Calculated properties

According to hybrid DFT (HSE06), a neutral N vacancy (site 2 of 3) in Zr7CN6 (C2/m) (42-atom cell) has a DOS within ~0.4 eV of EF of 0.272 states/eV per atom. At the MS-B86bl level, a S-on-N substitution (S_N) in Zr4RuN2 (Cmcm) (sublattice concentration 1/8) shows a DOS within ~0.4 eV of EF of 0.485 states/eV per atom. At the hybrid DFT (HSE06) level, SnSi5C2Ge4 (P1) shows a DOS within ~0.4 eV of EF of 0.178 states/eV per atom. At the r2SCAN+D3(BJ)-ATM level, a neutral vacancy on the vanadium sublattice (v_V) in V2MoAu (P4/mmm) (32-atom supercell) shows a DOS within ~0.4 eV of EF of 1.029 states/eV per atom. At the rVV10 level, ZrPt2Se3Te3 (Cm) shows a DOS within ~0.4 eV of EF of 0.331 states/eV per atom. At the optB88-vdW level, a Zn-on-Cu substitution (Zn_Cu) in BaMgCu2Si2 (P-3m1) (doped with 25% zinc) shows a DOS within ~0.4 eV of EF of 0.408 states/eV per atom. At the WC level, Ti2Ni12AlGa (I4/mmm) shows a DOS within ~0.4 eV of EF of 0.806 states/eV per atom. According to DFT (r2SCAN), Cd substituting for Si in Y5Si3 (P63/mcm) (16.7% Cd) has a DOS within ~0.4 eV of EF of 0.697 states/eV per atom. According to AM05, a neutral vacancy on the Sr sublattice (V_Sr) (next to 6 Pd and 2 Si) in Sr3Pd3Si (P-1) (28-atom supercell) has a DOS within ~0.4 eV of EF of 0.456 states/eV per atom. At the SOGGA level, a Bi-on-P substitution (Bi_P) in Ta3AsP2 (P-6m2) (sublattice concentration 1/8) shows a DOS within ~0.4 eV of EF of 0.203 states/eV per atom. According to v2-sregTM, VSn2TaTe8 (P2/m) has a DOS within ~0.4 eV of EF of 0.530 states/eV per atom, a near-EF spin polarization of 20.37 % and a largest local magnetic moment (spin contribution) of 1.533 μB. According to vdW-DF-C09, Sr4Mg3 (Cmmm) has a DOS within ~0.4 eV of EF of 1.006 states/eV per atom. According to HSE03+SOC, a Bi-on-vanadium substitution (Bi_V) in VSi2 (P3212) (sublattice concentration 1/9) has a DOS within ~0.4 eV of EF of 0.320 states/eV per atom. According to DFT-PBEsol, neutral Zr on the Mg site (Zr_Mg) (14-fold site) in Mg3ZrCu4 (R-3m) (32-atom supercell) has a DOS within ~0.4 eV of EF of 0.486 states/eV per atom. According to DFT-PBEsol, a neutral vacancy on the Cu sublattice (V_Cu) (site 2 of 2) in Ti2RhPtCu2Al2 (P-4m2) (32-atom supercell) has a DOS within ~0.4 eV of EF of 0.612 states/eV per atom. According to DFT (r2SCAN), a Sc-on-Nb substitution (Sc_Nb) (site 1 of 5) in TiNb10 (C2/m) (sublattice concentration 1/30) has a DOS within ~0.4 eV of EF of 1.378 states/eV per atom. According to optB88-vdW, a neutral interstitial H atom (H_i) in Ca2Cu2AsSb (P-6m2) (24-atom supercell) (remark: doubtful: the average over energy may be far from the value at the Fermi level itself, and can even change the other way) has a DOS within ~0.4 eV of EF of 0.143 states/eV per atom. According to DFT (LDA), an Ir-on-Au substitution (Ir_Au) in A15 Ta3Au (sublattice concentration 1/8) has a DOS within ~0.4 eV of EF of 1.059 states/eV per atom. At the DFT-PBEsol level, an In-on-Zn substitution (In_Zn) (6-fold site) in SrZn5 (P6/mmm) (sublattice concentration 1/30) shows a DOS within ~0.4 eV of EF of 0.366 states/eV per atom. At the DFT-PBEsol level, Sn4Cd3HgS8 (P-3m1) shows a DOS within ~0.4 eV of EF of 0.273 states/eV per atom. According to DFT-PBEsol, Fe2CoGe (F-43m) has a DOS within ~0.4 eV of EF of 0.637 states/eV per atom, a near-EF spin polarization of -0.40 %, a G_VRH of 87.48 GPa, an E_VRH of 232.4 GPa, an elastic stiffness coefficient c11 of 285.0 GPa and an elastic stiffness coefficient c12 of 196.7 GPa. At the MS-PBEl level, Cu2Al5 (R-3m) shows a DOS within ~0.4 eV of EF of 0.337 states/eV per atom. At the DFT-PBEsol level, a Pb-on-Mn substitution (Pb_Mn) in Sr2Mn2O5 (Pbam) (sublattice concentration 1/8) (remark: not the ground state) shows a DOS within ~0.4 eV of EF of 0.106 states/eV per atom, a near-EF spin polarization of 90.91 %, a total magnetization of the cell of 27 μB and a largest local magnetic moment (spin contribution) of 3.175 μB. At the DFT (LDA) level, Y3Sc3C2 (C2) shows a DOS within ~0.4 eV of EF of 1.136 states/eV per atom.